First-principles data

charge-compensated Al-doped tetragonal Hf0.5Zr0.5O2 (P42/nmc) with Al on 6.25% of cation sites and vacancies on 1.56% of O sites, epitaxially strained to the (111) plane of the polar phase at +1% biaxial strain, in its own lowest-energy orientation, single Hf15Zr15Al2O63 SQS by PBEsol (remark: the same calculation in r2SCAN+rVV10 missed its lab check; the tetragonal cell is distorted, and is tetragonal only on average) -> relative energy with respect to the ferroelectric Pca2_1 film 16.4 meV per formula unit
interstitial H in amorphous In-Ga-Zn oxide (In:Ga:Zn = 1:3:2), 168-atom sample no. 3 by HISS (remark: a learned potential made the glass; not checked against measurements) -> conduction band minimum minus the (+1/-1) transition level from the lowest formation energy over sites in each charge state (only the hydride included for -1) -0.46 eV, EC − ε(+1/-1) with each charge state at its lowest-energy site -0.17 eV
detachment of the C(CHCH3)CHCHCHCH ring from Co(cyclo[C(CHCH3)CHCHCHCH])* on Co(0001), with both the ring and Co remaining adsorbed by r²SCAN+rVV10//rev-vdW-DF2 (remark: this method puts whole depositions too far uphill) -> ΔrE for separately adsorbed species 0.02 eV
freestanding (10-10)-oriented film of wurtzite GaN (P63mc, 6 cation layers thick), (2×1) surface cell of 33 Å², 5 H2O adsorbed per side by r²SCAN+rVV10 (remark: not checked against measurements) -> ⟨q_Bader⟩ of cations in cation layer 1 (surface layer = 1, average of both faces) 1.72 e, ⟨q_Bader⟩ of cations in cation layer 2 (surface layer = 1, average of both faces) 1.62 e, ⟨q_Bader⟩ of cations in cation layer 3 (surface layer = 1, average of both faces) 1.62 e
Mo(110)-supported Pd6 cluster, lowest in energy among the heaped or upright isomers by r²SCAN+rVV10 -> shortest Pd-Pd distance in the cluster 2.60 Å, shortest interatomic distance to Mo in the surface 2.49 Å, overall charge state of the cluster from Bader charge analysis -2.44 e, net Hirshfeld spin moment of the cluster 0.0 μ_B, cluster–support adhesion energy, E_adh (gas-phase cluster fixed in the adsorbed geometry as reference, positive for binding) 17.71 eV
shorted metal-ferroelectric-metal structure of Pca2_1 Hf0.5Zr0.5O2(001) with Ag(111) as top and bottom electrodes, 8-cation-layer film, cation-ordered, fcc Ag electrodes strained to the film's lattice, monodomain, sharp interfaces, polarization referenced to the cubic fluorite phase by PBEsol on r²SCAN+rVV10 geometries (remark: not checked against measurements) -> internal electric field along the film normal (positive along the polarization) 0.9 MV/cm
GeH(SiH3)(OH)-SiH3 in water, starting species, no attack yet on the dash-marked bond by ωB97M-V/SMD//B3LYP-D4 -> Ge-Si WBO (bond to leaving group) 0.96, IAO net charge q(Ge) of the central atom 0.50 e, IAO partial charge of the leaving silicon atom 0.42 e, highest occupied MO energy -9.269 eV, LUMO eigenvalue (state may have diffuse character) 0.856 eV
aqueous Ge–H oxidation reaction between CH3C(O)OOH and the GeH(GeH3)(OH)-H cluster model of Ge, concerted oxidation with 3 additional explicit waters, etchant concentration 1 mol L⁻¹ by LC-ωPBE-D3(BJ)/SMD//B3LYP-D4 (remark: this method missed its lab check; B3LYP-D4 and ωB97M-V disagree, so the saddle may be misplaced; ωB97M-V's barriers for Ge and SiGe are far above those from measured etch rates) -> ΔG‡ at 25 °C (maximum rise in G from the reactants or any prior minimum) 143.9 kJ/mol, log10(k_Eyring/s⁻¹) per bond at 25 °C with 1 mol/L etchant -12.4
SrIn (#43), r²SCAN geometry, c < a < b setting by r2SCAN (remark: its Fermi surface is small, so slight doping could change this greatly) -> Sharvin conductance per unit area through the (111) plane 0.0479 ×10¹⁵ S/m²
gaseous Nb(OEt), name: ethoxoniobium by ωB97M-V//ωB97X-D3(BJ) (remark: not checked against measurements) -> vertical ionisation energy (VIE) 6.40 eV, first adiabatic ionization energy 5.98 eV, electron affinity at the fixed neutral geometry 0.66 eV, adiabatic electron affinity 0.71 eV, anion vertical detachment energy 0.73 eV
the gas-phase dissociative electron attachment e⁻ + AlMe2(OAc) → AlMe(OAc)⁻ + CH3 by ωB97M-V//ωB97X-D3(BJ) (remark: not checked against measurements) -> 0 K thermochemical limit for the reaction 2.85 eV
Si-I, substitutional Al (Al_Si), 1×10²⁰ cm⁻³ of defects in the -1 charge state, neglecting phonon-carrier scattering by r²SCAN + T-matrix and Boltzmann transport (remark: this method missed its lab check on dopants that give free carriers) -> average phonon-defect scattering rate at 1 THz due to force-constant changes only 0.018 ns⁻¹, average phonon-defect scattering rate at 1.5 THz due to force-constant changes only 0.094 ns⁻¹, average phonon-defect scattering rate at 2 THz due to force-constant changes only 0.33 ns⁻¹, average phonon-defect scattering rate at 3 THz due to force-constant changes only 3.4 ns⁻¹, average phonon-defect scattering rate at 4 THz due to force-constant changes only 43 ns⁻¹, average phonon-defect scattering rate at 6 THz due to force-constant changes only 35 ns⁻¹
a free-standing (101) film of 5 cation layers cut from tetragonal (P42/nmc) HfO2, indexed on a 3.6 × 3.6 × 5.2 Å cell, with 1 HCl taken up on each face per 45 Å² cell by r²SCAN+rVV10 (remark: not checked against measurements) -> ⟨d(Cl–cation)⟩ for surface Cl bound to 1 cation 2.43 Å, mean QTAIM charge of surface chlorine bonded to 1 cation -0.67 e, mean d(M–O_3c) at the surface 2.14 Å, average Bader charge on surface O atoms bonded to 3 cations -1.33 e, mean d(M–O_4c) at the surface 2.17 Å, average Bader charge on surface O atoms bonded to 4 cations -1.32 e
wurtzite-type GaN substituted with zinc on 12.5% of the cation sites and compensating nitrogen vacancies on 4.17% of the nitrogen sites, stress-free, Ga42Zn6N46 SQS supercell, one configuration by HSE06 on r²SCAN+rVV10 geometries (remark: this method missed its lab check) -> computed E_gap (counting any defect levels) 1.60 eV
substitutional nitrogen impurity (N_O) in amorphous In-Ga-Zn-O of composition In:Ga:Zn = 1:4:1, site: O, original neighbors: Zn 1.96 Å, Zn 1.98 Å, Ga 2.02 Å, In 2.17 Å by HSE06 (remark: a learned potential made the glass; not checked against measurements, and a related check on crystals missed; a single hole may be bound too weakly; one site in one model; includes a lasting rearrangement of the glass) -> (0/+1) defect level below the bottom of the conduction band 0.60 eV, (0/+1) defect level above the top of the valence band 2.39 eV
the reaction Si2H6* → 2 SiH3* on Si-terminated ZrSi2(021) (axes c < a < b) by r²SCAN+rVV10//rev-vdW-DF2 (remark: the same calculation in rev-vdW-DF2 missed its lab check; DFT didn't follow the whole path) -> Ea,app (from the gas-phase reactant) -0.42 eV
polar orthorhombic (Pca21) ZrO2 with Sc on 6.25% of the cation sites and compensating vacancies on 1.56% of the O sites, (001) film at -2% biaxial strain, one quasi-random Zr30Sc2O63 cell, single domain, axis 1 the long one and 3 along the polarization as counted from fluorite by r²SCAN+rVV10 (remark: functionals disagree widely) -> frozen-ion piezoelectric stress coefficient e33 0.66 C m⁻², internal-strain contribution to the piezoelectric constant e33 -1.42 C m⁻²
amorphous Si3N4 with 4.3 NH2 and 4.3 NH per nm², reaction N-H* + AlHMe2 → N-AlMe2* + H2 (AlHMe2 = hydridodimethylaluminium), 1.16 nm² cell by r²SCAN+rVV10 (remark: not checked against measurements; its edge-sharing tetrahedra may be unusually reactive; one patch of a glass that a learned potential made; the gaseous product is hardly bound there; the slab has a lower form) -> ΔE_rxn (separated reactants → adsorbed products) -1.25 eV
CH3I* → CH3* + I* on the Si-terminated tetragonal MoSi2(112) surface by harmonic transition-state theory on r²SCAN+rVV10//rev-vdW-DF2 (remark: the same calculation in rev-vdW-DF2 missed its lab check on barriers) -> decadic logarithm of the forward rate coefficient in s⁻¹ at 200 °C 6.3, decadic logarithm of the forward rate coefficient in s⁻¹ at 300 °C 7.3, decadic logarithm of the forward rate coefficient in s⁻¹ at 400 °C 8.0, 300 °C reverse rate constant per site at unit coverages, log10(k/s⁻¹) -12.0, log10 of the reaction probability per gas-surface collision at 300 °C -2.8
a 5-atom Cu cluster on bare α-Al2O3(0001), lowest flat-lying form by r²SCAN+rVV10 (remark: the flat form isn't level) -> shortest Cu-Cu distance in the cluster 2.34 Å, shortest interatomic distance to O in the surface 2.07 Å, overall charge state of the cluster from Bader charge analysis 0.01 e, net Hirshfeld spin moment of the cluster 0.5 μ_B, cluster–support adhesion energy, E_adh (gas-phase cluster fixed in the adsorbed geometry as reference, positive for binding) 4.84 eV
a 5-atom Ta cluster on Al(111) by r²SCAN+rVV10 (remark: this method missed its lab check; reactions weren't searched for, so a lower one may exist) -> relative energy of the surface-bond-cleaving geometry versus the lowest-lying intact geometry -3.01 eV
gaseous SiCl2(OH2), name: aquadichlorosilicon by ωB97X-D3(BJ) -> zero-point energy 0.769 eV, lowest harmonic vibrational wavenumber 113 cm^-1, highest normal-mode frequency (harmonic) 3823 cm^-1
gaseous CdEt2 by PBE0-D3(BJ) -> R(Cd-C), central atom-ligand 2.130 Å, IAO net atomic charge on the central cadmium atom 1.08 e, q_Bader(Cd), central atom 0.71 e
bare TiN(100), (2,4-dimethylpentadienyl)(ethylcyclopentadienyl)ruthenium adsorbed on a full inhibitor layer of aniline (bound by aniline → C6H6N* + ½ H2; 4.5 per nm²), less one molecule per cell,, 1.78 nm² cell by transition-state theory on rev-vdW-DF2//r²SCAN+rVV10 (remark: not checked against measurements; its electronic state is in doubt; with estimated vibrations) -> log10 of the rate constant for non-dissociative desorption in s⁻¹ at 150 °C 12.3
the reaction CH2C(CH)C(CH2)O* + O* → CH2C(C)C(CH2)O* + OH* on Ru(10-11) by harmonic transition-state theory on RPBE//rev-vdW-DF2 -> log10(kf/s⁻¹) at 200 °C, per site at unit coverages -1.1, log10(kf/s⁻¹) at 300 °C, per site at unit coverages 1.4, log10(kf/s⁻¹) at 400 °C, per site at unit coverages 3.1, 300 °C reverse rate constant per site at unit coverages, log10(k/s⁻¹) 3.1
zinc-blende InP (F-43m), Si on P's site, net spin 1 μB at charge 0 and 0 μB at charge -1 by HISS (remark: this method missed its lab check) -> (-1/0) defect level above the top of the valence band 0.29 eV, (-1/0) defect level below the bottom of the conduction band 1.44 eV [lab value: InP (F-43m): defect level above the valence band = 0.03 eV (for Si, acceptor)]
the aqueous cleavage of the Si-O bond of Si(OSiH3)2(OH)-OSiH3 (a cluster model of SiO2) by HF with HCl, 3 further explicit waters, etchant at 1 mol/L, its parts already together, associative path by ωB97M-V/SMD//B3LYP-D4 (remark: this method missed its lab check; in ωB97M-V/SMD it lies below a neighboring minimum, so is no barrier from that side; a structure keeps a stray imaginary mode) -> ΔG‡ for H transfer via TS3 measured from the separated reactants at 25 °C 40.6 kJ/mol
Ta (#229), iron on a tantalum site at a coherent twin boundary (CTB) on (112), after a lateral shift from the ideal structure by r2SCAN -> magnetic moment of Fe at the site nearest the fault plane 2.29 μ_B, local magnetic moment on Fe in the bulk-like region away from the fault 1.74 μ_B
Cu4Al (#198) by rev-vdW-DF2 -> harmonic formation enthalpy at 298 K -0.114 eV/atom
splitting of chemisorbed CH3O into adsorbed CH3 and an oxygen adatom on Si-terminated NbSi2(10-12) by rev-vdW-DF2 (remark: a structure isn't fully relaxed; the surface itself rearranges) -> stretched C-O bond length in the TS geometry (bond breaking) 2.10 Å, magnitude of the TS imaginary frequency with the slab atoms held fixed 419 cm^-1, q_Bader(ads) at the TS -1.17 e, ZPE difference between transition state and initial state -0.14 eV
gaseous (tert-butyl)tris(dimethylamido)tin (Sn(tBu)(NMe2)3), C atom (bonded to 3 H and N; one of 6 alike), isolated molecule by r²SCAN+rVV10 -> minimum C–H bond length 1.09 Å, d_max(C–H) 1.10 Å, C–N bond length 1.45 Å
PF adsorbed on δ-Ni2Si(100) (b < a < c setting) with Ni termination by rev-vdW-DF2 -> shortest adsorbate-to-substrate P–Ni bond distance 2.15 Å, shortest adsorbate-to-substrate P–Si bond distance 2.72 Å, adsorbate F–P bond length 1.64 Å